First-principles data

Task: estimate the DFT (r2SCAN) result for the (01-11) face of HfY2H7 [P-3m1].
Answer: surface energy σ 0.88 J/m^2

Q: What does DFT (r2SCAN) give for the (011) surface of Li2BON [Pmmn]?
A: The surface energy σ is 0.52 J/m^2.

Task: estimate the r2SCAN+rVV10 result for the (0 0 1) face of InSr2O3I [P4/nmm].
Answer: surface energy σ 0.13 J/m^2

Q: What does DFT (r2SCAN) give for the (1 0 0) face of Au2Cu2Mn4N [I4/mmm]?
A: The surface energy σ is 1.33 J/m^2.